Simulation summary

| Crystal | Symmetry | Theory | Volume [A^3/atom] |
|---|---|---|---|
| Li4IBr2Cl | Pmn21, No. 31 | r2SCAN+rVV10 | 25 |